r2SCAN gives Ga2AlAsTeS2 [Cm] a ρ_calc of 4.258 g/cm³, a mean distance to the closest neighbouring atom of 2.374 angstrom, a cell length a of 13.26 angstrom, a length of lattice vector b of 3.855 angstrom, a unit cell dimension c of 6.745 angstrom and an interaxial angle β in the conventional cell of 101.4 deg.
HSEsol gives the (100) surface of MnAuAg [I4mm] (8.3 Å film) (remark: doubtful: it includes the strain energy of another functional's geometry) a surface energy of 1.4 J m⁻².
SevenNet-l3i5 (machine-learned potential) predicts that neutral H in an interstitial position in Cu1 O1 [#87] (32-atom cell, O-rich) has an E_form of -0.2 eV.
HSE06 predicts that a neutral Al vacancy in Al2 Cu1 Mo1 [#65] (32-atom cell) has a N(E) within ~0.4 eV of EF of 0.299 states/eV per atom.
HSE06 predicts that neutral antisite Pt on the Mg sublattice in Mg1 Pt3 [#139] (32-atom cell, Mg-rich) (remark: doubtful: it includes the strain energy of another functional's geometry) has an E_form of 3.3 eV.
r2SCAN gives a (010)-oriented Cd5 O6 Zn1 surface [#12] (4.9 Å film) a surface energy of 1.5 J m⁻².
r2SCAN predicts that Hf3 N5 Ti1 V1 [#160] has a N(E) within ~0.4 eV of EF of 0.461 states/eV per atom.
LDA gives CaBi2O4 [C2/m] a cell volume per atom of 17 A^3/atom.
r2SCAN+rVV10 gives Y3Rh2In [P4/mmm] (remark: doubtful: it includes the strain energy of another functional's geometry) a formation enthalpy of -0.8 eV per atom.
SOGGA predicts that the (100) surface of MoAl [P4/nmm] (8.0 Å film) has a N(E) within ~0.2 eV of EF of 0.881 states/eV per atom.
RPA@r2SCAN predicts that Ag3 K2 O6 Rb1 [#10] has a formation enthalpy of -0.7 eV per atom.
PBEsol gives Co1 H6 Rb3 [#225] a calculated lowest direct band-gap energy E_dir of 1.901 eV.
PBEsol gives As incorporated on the O sublattice (next to 1 Mo) in CuMoO₄-III (1 in 16) (remark: not the ground state; doubtful: the cell isn't fully relaxed) a ΔE_sub of 1.9 eV.
PBEsol gives Cd1 Cs1 In1 P2 [#12] a hole conductivity effective mass (directional harmonic mean) of 0.747 mₑ.
PBEsol predicts that Ti incorporated on the Hf sublattice (next to 1 Hf, 12 Mn and 3 Nb) in Hf3 Mn8 Nb1 [#156] (1 in 9) has a cell length a of 4.799 angstrom, a unit cell dimension c of 7.945 angstrom, a mean distance between the dopant and its 16 nearest neighbours of 2.821 angstrom and a relative change in volume per atom of -0.946 %.
MEAM (force field) gives a (100)-oriented Mo1 Pt2 surface [#71] (9.6 Å film) a surface energy of 2.6 J m⁻².
HSE06 gives Cs1 N4 Rb1 V2 [#216] a bulk modulus B of 120 GPa.
GAM predicts that Ag3 Na1 S1 Se3 Zr1 [#160] has a cell volume per atom of 30 A^3/atom.
PBEsol predicts that a (010)-oriented Bi2 F8 Zn1 surface [#12] (3.7 Å film) has a calculated bandgap energy of 4.0 eV.
r2SCAN predicts that a neutral N interstitial in AuAg3 [I4/mmm] (32-atom cell) has a largest atomic shift in the host crystal of 0.189 angstrom.
r2SCAN+rVV10 predicts that a (010)-oriented Co2 Cu1 F8 Sr1 surface [#65] (10.8 Å film) has a valence band maximum below the vacuum level of 5.6 eV.
r2SCAN+rVV10 predicts that a sheet of SnGeBi4Te8 [P2/m] (1 layer) has a valence band maximum below the vacuum level of 5.1 eV.
r2SCAN+D3(BJ) gives the (110) surface of NbRh4Al5 [P4/mmm] (6.3 Å film) a N(E) within ~0.2 eV of EF of 0.583 states/eV per atom.
PBEsol gives a (112̄0)-oriented Cd3 Mg1 Se1 Te3 surface [#156] (9.0 Å film) a surface energy of 0.3 J m⁻².